| Compound | System | Theory | Remark | ΔG_ads (harmonic approximation, 200 °C, 10 Pa) [eV] | ΔG_ads (harmonic approximation, 300 °C, 10 Pa) [eV] | ΔG_ads (harmonic approximation, 400 °C, 10 Pa) [eV] |
|---|---|---|---|---|---|---|
| SiH₃OH/Mo(111) adsorption system | - | r2SCAN+rVV10//rev-vdW-DF2 | the same calculation in rev-vdW-DF2 missed its lab check on binding energies | -0.89 | -0.64 | -0.39 |
| Si-terminated hexagonal MoSi₂(10-11) with adsorbed MoO₂Cl₂ | - | optB88-vdW//rev-vdW-DF2 | the same calculation in rev-vdW-DF2 missed its lab check on binding energies | -1.88 | -1.60 | -1.31 |
| HF adsorbed on Si-terminated C49-TiSi2(021) (axes a < c < b) | - | optB88-vdW//rev-vdW-DF2 | the same calculation in rev-vdW-DF2 missed its lab check on binding energies | 0.68 | 0.87 | 1.06 |
| H2O adsorbed on Rh(111) | - | rev-vdW-DF2 | this method missed its lab check on binding energies | 0.54 | 0.75 | 0.95 |
| CH₃CH(CH₃)NC(CH₃)NC(CH₃)CH₃ adsorbed on the Al/Ni termination of NiAl(110) | - | optB88-vdW//rev-vdW-DF2 | the same calculation in rev-vdW-DF2 missed its lab check on binding energies | -0.10 | 0.24 | 0.58 |
| Hdmpd adsorbed on Ru(10-15) | Hdmpd: 2,4-dimethyl-1,3-pentadiene | optB88-vdW//rev-vdW-DF2 | the same calculation in rev-vdW-DF2 missed its lab check on binding energies | -1.75 | -1.45 | -1.16 |
| AlClI₂ adsorbed on the Al/Sc termination of Al₃Sc(111) | - | RPBE//rev-vdW-DF2 | the same calculation in rev-vdW-DF2 missed its lab check on binding energies | 0.17 | 0.43 | 0.69 |
| SiH₃Cl adsorbed on the Ni/Si termination of NiSi(111) | - | r2SCAN+rVV10//rev-vdW-DF2 | the same calculation in rev-vdW-DF2 missed its lab check on binding energies | 0.70 | 0.91 | 1.12 |
| EtCpH adsorbed on Si-terminated CoSi2(111) | EtCpH: 1-ethylcyclopentadiene | rev-vdW-DF2 | this method missed its lab check on binding energies | 0.33 | 0.64 | 0.94 |
| CH₂CNH* on Si-terminated IrSi(011) (setting with b < a < c) | - | r2SCAN+rVV10//rev-vdW-DF2 | the same calculation in rev-vdW-DF2 missed its lab check on binding energies | -1.48 | -1.18 | -0.89 |
| adsorbed AlH₂(N(CH₃)₂) on CoAl(110) with Al/Co termination | - | rev-vdW-DF2 | this method missed its lab check on binding energies | -2.34 | -2.10 | -1.86 |
| MoH2Cp2 adsorbed on Mo/N-terminated β-Mo2N(001) | - | RPBE//rev-vdW-DF2 | the same calculation in rev-vdW-DF2 missed its lab check on binding energies | 0.00 | 0.29 | 0.59 |
| BH₂N(CH₃)₂/W(110) adsorption system | - | RPBE//rev-vdW-DF2 | the same calculation in rev-vdW-DF2 missed its lab check on binding energies | -0.24 | 0.05 | 0.33 |
| HN(CH₃)₂ adsorbed on Si-terminated t-WSi₂(112) | - | RPBE//rev-vdW-DF2 | the same calculation in rev-vdW-DF2 missed its lab check on binding energies | 0.61 | 0.86 | 1.12 |
| HF adsorbed on the Al/Ir termination of IrAl(110) | - | optB88-vdW//rev-vdW-DF2 | the same calculation in rev-vdW-DF2 missed its lab check on binding energies | 0.70 | 0.90 | 1.10 |
| IrO₃/Ir(111) adsorption system | - | RPBE//rev-vdW-DF2 | the same calculation in rev-vdW-DF2 missed its lab check on binding energies | -0.52 | -0.24 | 0.04 |
| AlHI₂ adsorbed on the Al/Rh termination of RhAl(110) | - | RPBE//rev-vdW-DF2 | the same calculation in rev-vdW-DF2 missed its lab check on binding energies; a bond is so stretched that an adsorbate may be little more than its pieces; some starts fell apart, so it may be short-lived | -0.51 | -0.25 | 0.01 |
| CH3 adsorbed on Pt(111) | - | optB88-vdW//rev-vdW-DF2 | the same calculation in rev-vdW-DF2 missed its lab check on binding energies | -1.05 | -0.83 | -0.60 |
| SiH₃CH₃* on Si-terminated Mo₃Si(110) | - | rev-vdW-DF2 | this method missed its lab check on binding energies | -0.19 | 0.06 | 0.31 |
| Al(CH3CH(CH2)CH3)3 adsorbed on Al-terminated θ-CuAl2(001) | - | rev-vdW-DF2 | this method missed its lab check on binding energies; some starts fell apart, so it may be short-lived | 0.14 | 0.43 | 0.73 |